DFT results

We ran MS-B86bl on Al5P4As [I-4m2] and found that its direction-averaged hole mass mh (harmonic mean) is 0.385 m0.

We ran r²SCAN on Cd4HgZnTe6 [P3m1] and found that its direction-averaged hole mass mh (harmonic mean) is 0.194 m0.

When CaCdAsH [P63mc] is calculated with LDA, the direction-averaged hole mass mh (harmonic mean) is 0.371 m0.

We ran r²SCAN on YSc2InN4 [Pmmm] (remark: doubtful) and found that its direction-averaged hole mass mh (harmonic mean) is 0.588 m0.

We ran LDA on NaC2O2 [C2/m] and found that its direction-averaged hole mass mh (harmonic mean) is 2.678 m0.

When Al3PO7 [R3m] is calculated with r²SCAN, the direction-averaged hole mass mh (harmonic mean) is 2.755 m0.

When BaSr2Pb3Se4S2 [C2] is calculated with r²SCAN, the direction-averaged hole mass mh (harmonic mean) is 0.384 m0, the highest phonon frequency at q = 0 for the cell used in the calculation is 204.8 cm^-1 and the enthalpy of mixing ΔH_mix from the C2/m end members BaSr2Pb3S6 and BaSr2Pb3Se6 is 6.914 meV per atom.

When Lu3InS6 [R3] is calculated with r2SCAN+D3(BJ), the direction-averaged hole mass mh (harmonic mean) is 0.548 m0.